Simulation summary

Crystal & Case & Method & Remark & E$_b$ (>0 bound) vs. interstitial H at 5.7 Å in a-Si$_3$N$_4$, E$_F$ = E$_{CBM}$(Al$_{0.25}$Ga$_{0.75}$N) [eV] \\
\hline
near-interface Si dangling bond (three N neighbours) with an extra H, Si$_3$N$_4$ on polar-face Al$_{0.25}$Ga$_{0.75}$N & 5.1 Å inside the a-Si$_3$N$_4$ layer, measured from interface 2 with the N-face (000$\bar{1}$) of Al$_{0.25}$Ga$_{0.75}$N & HSE06 & one site in one model; a lower structure may be missing; the defect moves or rebonds away from this site; not checked against measurements & 0.46 \\